First-principles data

DFT-HSE06 gives O9 Si3 Sn1 Sr1 (P-6c2) a computed E<sub>g</sub>^dir of 5.93 eV, a computed E<sub>gap</sub> with SO coupling of 5.73 eV and a computed direct gap E<sub>g</sub>,dir with spin-orbit coupling included of 5.93 eV.

DFT-r2SCAN gives Sc6MgAl3 (P21/m) a 3d-projected local density of states at the Fermi level per eV per scandium atom of 1.00 and a 3p-projected local density of states at the Fermi level per eV per aluminum atom of 0.28.

r²SCAN+rVV10 gives Ca1 O6 Te2 Zn1 (C2/c) an atomic volume of 17 A^3/atom.

DFT-r2SCAN gives Bi14 O24 S1 (Cm) a linear pressure coefficient of E<sub>g</sub> of -19.3 meV/GPa, a computed band gap volume deformation potential of 0.97 eV, a computed a<sub>V</sub> (lowest direct gap) of 1.63 eV and a bulk modulus of elasticity of 50.2 GPa.